First-principles data

HSE12 predicts that MnSrTeO6 (space group P312) has a CBM effective mass of 2.07 m0. hybrid DFT (HSE06) predicts that Na3Fr2I5 (space group C2/m) has a CBM effective mass of 0.29 m0. DFT-PBEsol gives Li4Si2TeSe4S (space group Cm) a CBM effective mass of 0.55 m0. r2SCAN+rVV10 gives Hf2Sn2PtSe10 (space group Cm) a CBM effective mass of 0.94 m0. rVV10 gives a sheet of USb2O6 (space group C2/m) (layer count 1) (remark: doubtful) a CBM effective mass of 5.22 m0. r2SCAN+SOC predicts that Ba2PI (space group R-3m) has a CBM effective mass of 0.48 m0. r2SCAN+D4 predicts that AuFrI2Cl (space group I4/mmm) has a CBM effective mass of 0.27 m0. DFT (r2SCAN) gives Cs4AlGa3H8 (space group Cm) (remark: doubtful) a CBM effective mass of 0.28 m0. hybrid DFT (HSE06) predicts that Al2InSi3C3N3 (space group P31m) has a CBM effective mass of 0.36 m0. DFT (LDA) gives AlAsO4 (space group P21) a CBM effective mass of 0.55 m0. TM gives a sheet of SnGeS2Se2 (space group Cm) (2 layers) (remark: doubtful) a CBM effective mass of 0.36 m0. DFT (r2SCAN) predicts that Zn2Cd2STe3 (space group Cm) has a CBM effective mass of 0.13 m0. DFT-PBEsol gives Mg2Zn3CdSe4Te2 (space group Cm) a CBM effective mass of 0.11 m0. DFT-PBEsol gives InCdTlBr6 (space group P312) a CBM effective mass of 0.84 m0. rVV10 gives CrAgP2S6 (space group P2/c) (remark: not the ground state) a CBM effective mass of 1.67 m0. MVS predicts that CdPb3SSeTe2 (space group Fmmm) has a CBM effective mass of 0.24 m0.